Calculations on tetragonal Al4Bi2BaO12 (I4/m) with r2SCAN meta-GGA yield a shear modulus G of 55.0 GPa, a Young's modulus of elasticity of 146 GPa, a Poisson ratio (ν) of 0.33, a mass density of 6.27 g/cm³, a bulk modulus (K) of 143 GPa and a universal elastic anisotropy index of 5.2.
With r2SCAN meta-GGA, we obtain for La6Ir2Pt (P-31m) an unscreened Drude plasma energy of 2.69 eV, a minimum Drude plasma frequency over polarization directions of 2.50 eV, a lowest-energy plasmon of 10.44 eV, a plasmonic figure of merit −ε′/ε″ at 633 nm of 0.40, a solar energy absorption of an opaque layer of 46 % and a visible light transmittance of a 10 nm film of 42 %.
Calculations on La2Pd2Sn (P4/mbm) with r2SCAN meta-GGA yield a reflection dip wavelength λ_dip of 540 nm and a dip reflectivity R_dip of 41 %.
Calculations on tetragonal NpBa2S6 (P42/nmc) with r2SCAN+rVV10 yield an E_hull of 0.0 meV/atom, a cohesive energy (E_coh) of 4.88 eV/atom, a mass density of 5.04 g/cm³ and a ΔEf with SOC of -1.788 eV/atom.
With r2SCAN meta-GGA, we obtain for orthorhombic Au9Mg3Ca2 (C222) a zz component of the Ca electric-field-gradient tensor in its principal axis system of 1.12 ×10²¹ V/m², a η of the EFG at Ca of 0.03, an absolute value of the nuclear quadrupole coupling constant of calcium of 1.10 MHz and a highest pure quadrupole resonance frequency of calcium of 0.236 MHz.
With r2SCAN meta-GGA, we obtain for orthorhombic Cu5MgSc6 (Cmmm) an enthalpy of formation of -0.20 eV/atom.
With HSE06 hybrid DFT, we obtain for rhombohedral TlAcP2O8 (R-3) a computed band gap Eg of 4.54 eV.
With r2SCAN meta-GGA, we obtain for triclinic Yb2(C2O4)(HPO3)2·4H2O (P-1) an average Bader volume of Yb of 11.9 Å³, an average Bader volume of H of 3.4 Å³, an average Bader volume of C of 4.6 Å³, an average Bader volume of P of 3.7 Å³ and an average Bader volume of O of 16.0 Å³.
Calculations on triclinic V13BaO18 (P-1) with r2SCAN+U yield a n(Ba 5p) per atom summed over filled states of 5.9, a barycentre of the filled part of the Ba 5p band referenced to the valence band edge Ev of -13.11 eV, a n(V 3d) per atom summed over filled states of 3.3, a barycentre of the filled part of the V 3d band referenced to the valence band edge Ev of -2.37 eV, a n(O 2p) per atom summed over filled states of 5.1 and a barycentre of the filled part of the O 2p band referenced to the valence band edge Ev of -5.15 eV.
Calculations on cubic ZnCo6Y12 (Im-3) with r2SCAN meta-GGA yield a number of interstitial electrons per formula unit of 1.39.
Calculations on orthorhombic RhBa5Sb2 (Pbam) with r2SCAN+rVV10 yield a n(Ba 5p) per atom summed over filled states of 6.0, a DOS-weighted average of E − EF over occupied Ba 5p states of -14.17 eV, a n(Rh 4d) per atom summed over filled states of 9.1, a DOS-weighted average of E − EF over occupied Rh 4d states of -1.90 eV, a n(Sb 5s) per atom summed over filled states of 1.8 and a DOS-weighted average of E − EF over occupied Sb 5s states of -8.67 eV.
Calculations on orthorhombic Rh2VScSb2 (Pmn21) with r2SCAN meta-GGA yield an E_hull of 0.0 meV/atom, a cohesive energy (E_coh) of 4.93 eV/atom, a mass density of 7.82 g/cm³ and a ΔEf with SOC of -0.816 eV/atom.
Calculations on tetragonal Al2Co (P4/mmm) with r2SCAN meta-GGA yield an average Bader charge of Co of -3.32 e and an average Bader charge of Al of 1.66 e.
With r2SCAN + SOC, we obtain for monoclinic LiP (P21/c) a magnitude of the valence-band spin splitting of 0.00 meV, a VB spin-splitting coefficient α of 0.00 eV Å, an energy separation of the spin-split conduction bands of 0.00 meV and a CB spin-splitting coefficient α of 0.00 eV Å.
Calculations on orthorhombic ordered BaGe0.5Si0.5 (Amm2) with r2SCAN meta-GGA yield an average imaginary part of the interband relative permittivity (800–2500 nm) of 12.
Calculations on monoclinic Au6NbHf (C2/m) with r2SCAN meta-GGA yield a reflection dip wavelength λ_dip of 410 nm and a dip reflectivity R_dip of 40 %.